bare Rh(111), surface Rh atom (bonded to 9 Rh, and to C of the adsorbate; level with the adsorbate-free surface's top heavy atom; one of 3 alike) beside reacted AlMe2(OiPr) (split into C4H10AlO (on Rh) and CH3 (on Rh)), coverage 1.01 per nm² | r2SCAN on r2SCAN+rVV10 geometries (remark: other products may be lower) | Rh Bader charge (ground state) 0.04 e | Bader charge on Rh in the core-hole state, including the charge of the hole -0.07 e